Computed values

- MnAuSn [No. 216]: r²SCAN Re(ε) at 633 nm 4.4, dielectric loss factor ε″ at 633 nm wavelength 9.3
- Au5ZnBi [No. 123]: HSE06 bandgap calculated with spin–orbit coupling (SOC) 0.00 eV
- Ta3AsP6O24 [No. 146]: r²SCAN effective mass of electrons in the (001) plane 5.7 m0, electron mass parallel to the c-axis 7.9 m0
- K3Cd2SbO6 [C2/m]: r²SCAN conduction-band effective mass along a 0.32 m0, conduction-band effective mass along b 0.32 m0, effective electron mass along c* 0.44 m0